Sn in place of Si at the interface of Ti5Si3(0001) on Si(111), 1.95×10¹⁴ per cm²
functional: DFT-HSE06
remark: another sort of site lies lower; the contact is strongly strained; a lone dopant may differ; an idealized interface; the same calculation in r2SCAN failed its lab check
relative energy when substituting for Si in the bulk-like region of Si (main interface site = 0): 0.72 eV
E$_{rel}$ (substitutional, Si atomic layer 3, main interface site = 0): 0.49 eV
energy at the substitutional site in the second Si atomic layer relative to the main interface site: 0.00 eV
ΔE (substituting for Si in bulk Ti$_{5}$Si$_{3}$, relative to the main interface site): 1.03 eV

Ti$_{3}$Ir/AlGaSb$_{2}$(001) Schottky junction
functional: r2SCAN with HSE06 band edges
remark: this method failed its lab check
electron barrier height: 0.53 eV
hole barrier height: 0.32 eV